Calculated properties

Task: estimate the DFT-PBEsol result for Ni6CoFe7 in P4/mmm, No. 123 (+2.4% [001] uniaxial strain).
Answer: avg. transverse strain ε_T -0.864 %

Task: estimate the DFT-PBE result for PtAgCu2 in R-3m (-0.8% uniaxial strain along [0001]).
Answer: avg. transverse strain ε_T 0.215 %